| formula | space group | case | functional | remark | result |
|---|---|---|---|---|---|
| monoclinic ZrO2 | P21/c | Ge on Zr's site next to Si on Zr's site, in its lowest form at each charge | DFT-r2SCAN | the supercell may bias an open shell's anisotropy; not checked against measurements | ∂E^f/∂ε_biax, (001) plane, tensile ε > 0, q = +1, EF = VBM 198 meV/%; strain coefficient of the formation energy for uniaxial stress along [100], tension positive, charge state q = +1, EF = VBM 26 meV/% |
| bixbyite indium oxide | #206 | carbon-tin pair (C_O–Sn_In), in its lowest form at each charge | DFT-HSE06 | the supercell may bias an open shell's anisotropy; not checked against measurements | lowest (most negative or least positive) strain derivative of the formation energy among defect orientations, (001) biaxial tension, q = 0 -57 meV/%; upper bound over defect orientations of the formation energy change per unit tensile biaxial strain in the (001) plane, defect charge 0 -4 meV/%; lowest slope of formation energy vs. tensile strain among defect orientations, uniaxial stress along [110], charge 0 -28 meV/%; strain derivative of the defect formation energy for uniaxial stress along [110] (tensile strain positive), charge state 0, maximum over defect orientations 3 meV/% |
| orthorhombic hafnium oxide | #29 | scandium-tantalum pair (Sc_Hf–Ta_Hf), in its lowest form at each charge | DD-r2SCAN | the supercell may bias an open shell's anisotropy; not checked against measurements | ∂E^f/∂ε_biax, (001) plane, tensile ε > 0, q = +1, EF = VBM 76 meV/%; strain coefficient of the formation energy for uniaxial stress along [100], tension positive, charge state q = +1, EF = VBM 9 meV/% |
| rutile tin dioxide | - | nitrogen-niobium pair (N_O–Nb_Sn), in its lowest form at each charge | DD-r2SCAN | the pair may not be bound; the supercell may bias an open shell's anisotropy; not checked against measurements | ∂E^f/∂ε_biax, (001) plane, tensile ε > 0, q = +1, EF = VBM -50 meV/%; strain coefficient of the formation energy for uniaxial stress along [100], tension positive, charge state q = +1, EF = VBM -10 meV/% |
| α-quartz SiO2 | P3221 | P on Si's site next to Sn on Si's site, in its lowest form at each charge | DD-r2SCAN | the supercell may bias an open shell's anisotropy; not checked against measurements | biaxial strain coefficient of the formation energy, (001) plane, tensile strain positive, charge state q = 0 -33 meV/%; lowest slope of formation energy vs. tensile strain among defect orientations, uniaxial stress along [100], charge 0 -42 meV/%; strain derivative of the defect formation energy for uniaxial stress along [100] (tensile strain positive), charge state 0, maximum over defect orientations 18 meV/% |
| α-Al2O3 | R-3c | Zn on Al's site next to Zr on Al's site, in its lowest form at each charge | DD-r2SCAN | the supercell may bias an open shell's anisotropy; not checked against measurements | ∂E^f/∂ε_biax, (001) plane, tensile ε > 0, q = +1, EF = VBM -399 meV/%; lowest slope of formation energy vs. tensile strain among defect orientations, uniaxial stress along [100], charge +1, Fermi level at the valence band maximum -151 meV/%; strain coefficient of the formation energy (tension positive) for uniaxial loading along [100] with free lateral relaxation, most positive over orientations, charge +1, Fermi level at EV -131 meV/% |
| cubic yttrium oxide | #206 | vanadium atom occupying an yttrium lattice site, in its lowest form at each charge | DFT-r2SCAN | the supercell may bias an open shell's anisotropy; not checked against measurements | biaxial strain coefficient of the formation energy, (001) plane, tensile strain positive, charge state q = 0 114 meV/%; lowest slope of formation energy vs. tensile strain among defect orientations, uniaxial stress along [110], charge 0 35 meV/%; strain derivative of the defect formation energy for uniaxial stress along [110] (tensile strain positive), charge state 0, maximum over defect orientations 57 meV/% |
| α-calcium fluoride | - | lanthanum-vacancy pair (La_Ca–v_F), in its lowest form at each charge | DD-r2SCAN | the supercell may bias an open shell's anisotropy; not checked against measurements | ∂E^f/∂ε_biax, (001) plane, tensile ε > 0, q = +1, EF = VBM -89 meV/%; lowest slope of formation energy vs. tensile strain among defect orientations, uniaxial stress along [110], charge +1, Fermi level at the valence band maximum -30 meV/%; strain coefficient of the formation energy (tension positive) for uniaxial loading along [110] with free lateral relaxation, most positive over orientations, charge +1, Fermi level at EV -20 meV/% |
| rutile germanium dioxide | - | iron atom occupying a germanium lattice site, in its lowest form at each charge | DD-r2SCAN | the supercell may bias an open shell's anisotropy; not checked against measurements | biaxial strain coefficient of the formation energy, (001) plane, tensile strain positive, charge state q = 0 51 meV/%; ∂E_form/∂ε for [100] uniaxial loading with free lateral relaxation, tensile strain positive, charge 0 13 meV/% |
| rhombohedral LaAlO3 | R-3c | Si on Al's site next to a vacancy of O, in its lowest form at each charge | DFT-HSE06 | rough, as the host's stress is far from linear; the pair may not be bound; the supercell may bias an open shell's anisotropy; not checked against measurements | ∂E^f/∂ε_biax, (001) plane, tensile ε > 0, q = +2, EF = VBM 85 meV/%; lowest slope of formation energy vs. tensile strain among defect orientations, uniaxial stress along [100], charge +2, Fermi level at the valence band maximum -13 meV/%; strain coefficient of the formation energy (tension positive) for uniaxial loading along [100] with free lateral relaxation, most positive over orientations, charge +2, Fermi level at EV 36 meV/% |
| monoclinic gallium oxide | - | lithium-tin pair (Li_Ga–Sn_Ga), in its lowest form at each charge | DD-r2SCAN | the supercell may bias an open shell's anisotropy; not checked against measurements | biaxial strain coefficient of the formation energy, (001) plane, tensile strain positive, charge state q = 0 -138 meV/%; ∂E_form/∂ε for [100] uniaxial loading with free lateral relaxation, tensile strain positive, charge 0 -37 meV/% |
| HfSiO4 | I41/amd | F on O's site next to Si on Hf's site, in its lowest form at each charge | DD-r2SCAN | the supercell may bias an open shell's anisotropy; not checked against measurements | biaxial strain coefficient of the formation energy, (001) plane, tensile strain positive, charge state q = 0 -6 meV/%; lowest slope of formation energy vs. tensile strain among defect orientations, uniaxial stress along [100], charge 0 -40 meV/%; strain derivative of the defect formation energy for uniaxial stress along [100] (tensile strain positive), charge state 0, maximum over defect orientations 35 meV/% |
| ordered Hf₀.₅Zr₀.₅O₂ | #7 | tantalum-vacancy pair (Ta_Hf–v_Zr), an ordered alloy, in its lowest form at each charge | DD-r2SCAN | the supercell may bias an open shell's anisotropy; not checked against measurements | ∂E^f/∂ε_biax, (001) plane, tensile ε > 0, q = -4, EF = VBM -96 meV/%; strain coefficient of the formation energy for uniaxial stress along [100], tension positive, charge state q = -4, EF = VBM 62 meV/% |
| sinoite (disilicon dinitride oxide) | - | aluminum-aluminum pair (Al_Si–Al_Si), in its lowest form at each charge | DFT-HSE06 | the supercell may bias an open shell's anisotropy; not checked against measurements | ∂E^f/∂ε_biax, (001) plane, tensile ε > 0, q = +1, EF = VBM -137 meV/%; strain coefficient of the formation energy for uniaxial stress along [100], tension positive, charge state q = +1, EF = VBM -70 meV/% |
| β-silicon nitride | - | hafnium-silicon pair (Hf_Si–Si_N), in its lowest form at each charge | DFT-r2SCAN | the supercell may bias an open shell's anisotropy; not checked against measurements | biaxial strain coefficient of the formation energy, (001) plane, tensile strain positive, charge state q = 0 -377 meV/%; lowest slope of formation energy vs. tensile strain among defect orientations, uniaxial stress along [100], charge 0 -179 meV/%; strain derivative of the defect formation energy for uniaxial stress along [100] (tensile strain positive), charge state 0, maximum over defect orientations 8 meV/% |
| A-lanthanum oxide | - | yttrium-vacancy pair (Y_La–v_O), in its lowest form at each charge | DFT-r2SCAN | the supercell may bias an open shell's anisotropy; not checked against measurements | ∂E^f/∂ε_biax, (001) plane, tensile ε > 0, q = +1, EF = VBM 34 meV/%; lowest slope of formation energy vs. tensile strain among defect orientations, uniaxial stress along [100], charge +1, Fermi level at the valence band maximum 1 meV/%; strain coefficient of the formation energy (tension positive) for uniaxial loading along [100] with free lateral relaxation, most positive over orientations, charge +1, Fermi level at EV 17 meV/% |